Simulation summary

1. Br6H8O8Zn5 (P-1, no. 2): r2SCAN+rVV10 bulk modulus B0 29 GPa
2. HgS2W (R3m, no. 160): r2SCAN+rVV10 volume 20.3 Å3/atom
3. IrOs2SbTe5 (Pnma, no. 62): r2SCAN net magnetic moment μ 0.00 μB per atom
4. Ir7NiSi8 (Pm, no. 6): r2SCAN E_form -0.71 eV/atom
5. FeCrW2N4 (P21/m): r2SCAN E_form -0.51 eV/atom
6. B2CuLiS4 (I-4, no. 82): HSE06 theoretical E_gap 2.87 eV
7. ZrO2 (Pca21): HSE06 with spin-orbit coupling Eg,dir − Eg (HSE06+SOC) 0.13 eV, HSE06 band gap reduction due to spin-orbit coupling 0.01 eV
8. B4FeMnNi2 (Pmm2, no. 25): r2SCAN mass per unit volume 6.99 g/cm^3, E_coh per atom 5.53 eV/atom, total DOS at the Fermi energy 0.341 per eV per atom
9. thallium selenite (P-3m1, no. 164): r2SCAN+rVV10 volume 20.3 Å3/atom
10. stannite Cu2HgSiTe4, temperature: 300: derived from AMSET without the carriers' screening of phonons (r2SCAN's bands fitted to HSE06's, with spin-orbit coupling), and from the phonons' Boltzmann equation (r2SCAN) maximum p-type thermoelectric figure of merit at 600 K (κL scaled from 300 K) 0.77
11. InO4Zn3 (I-42m, no. 121), spin-orbit: if heavy: r2SCAN with the coupling to phonons γ (r2SCAN, with SOC correction if any) 3.53 mJ/(mol K²)
12. K4Pt (P4/mcc, no. 124): r2SCAN+rVV10 net magnetic moment μ 0.00 μB per atom